Simulation summary

* SnHgSe2 [Cm], nanosheet, 1 layer: PBE+D3(BJ) cleavage energy Ecl 0.46 J/m²
* Hf3ZrN4 [Pm-3m], Mo substituting for Zr, 1 in 4: PBE lattice parameter a 4.542 Å, doped-site bond distance d_avg, averaged over the 6 nearest neighbours 2.277 Å, change in average atomic volume -1.051 %
* thortveitite-type magnesium pyroarsenate, (110) slab, 15.5 Å film: PBE valence band maximum below the vacuum level 7.60 eV
* ZrTaC2 [P4/mmm], neutral O_i, 32-atom cell: PBEsol maximum change in position of a host atom 0.389 Å
* Sn2S3Se [Pm]: PET-OMAD-S+D3(BJ) (machine-learned potential) E_f -0.53 eV per atom
* InGaAs2 [Cm], (010) slab, 4.2 Å film: PBE mean nearest-neighbour (NN) spacing 2.496 Å, film thickness measured between the outermost atomic centers 2.873 Å, shortest interatomic contact 2.441 Å
* Sc9B3In2Sn [P-3m1]: LDA (remark: doubtful) average DOS within approximately ±0.4 eV of the Fermi level 0.668 states/eV per atom
* manganese [Fm-3m]: PBE (remark: doubtful) average DOS within approximately ±0.4 eV of the Fermi level 1.493 states/eV per atom